Q: What does r2SCAN with half a core hole give for an O atom (neighbours Zn at 2.01 Å (which has 4 O), Zn at 2.06 Å (4 O), In at 2.21 Å (5 O), In at 2.22 Å (5 O)) in InGaZnO4 (amorphous, quench rate = 270 K/ps) (defect-free quenched configuration #8, spectral broadening 1 eV, measured ZnO peak used as the energy calibration standard) (remark: such values missed their lab check; a learned potential made the glass)?
A: The photon energy at which the O K-edge absorption cross section first reaches 0.25 Mb is 531.68 eV, the O K-edge XAS intensity-weighted average energy (IWAE, 528–548 eV) is 538.30 eV, the 1st peak energy in O K-XANES (of 3 peaks) is 533.9 eV, the E_peak (O K-edge XAS, 2nd of 3 peaks) is 536.7 eV and the energy of the 3rd of 3 peaks in the O K-edge XAS spectrum is 542.3 eV.